When an In atom (neighbours O at 2.06, 2.06, 2.07 and 2.09 Å; nearest metal Ga at 3.28 Å; 3.86 Å from the defect) at an O vacancy (charge +1; the missing O was bonded to 3 In; nearest metals In at 2.1 Å, In at 2.3 Å, In at 2.5 Å, Ga at 3.2 Å and Zn at 3.6 Å) in low-density a-InGaZnO4 model with ρ = 4.75 g·cm⁻³ is calculated with LAK on r2SCAN geometries (remark: a learned potential made the glass; it may ionize in a larger cell; this form is never the stable one in HSE06), the net s spin on the atom (in its PAW sphere) is 0.008 electrons, the net p spin on the atom (in its PAW sphere) is 0.000 electrons and the net d spin on the atom (in its PAW sphere) is 0.000 electrons.